crystal, functional, Re-O distance to the leaving ligand in the reactant [Å], total Wiberg-Mayer bond order to the leaving ligand, relaxed force constant of the bond that breaks [N/m], Bader charge on the leaving ligand in the reactant [e], electronic dissociation energy to unrelaxed fragments [kJ/mol]
gas-phase reaction ReO3(OH) → ReO3 + OH, PBE0-D3(BJ), 1.857, 0.82, 467, -0.49, 463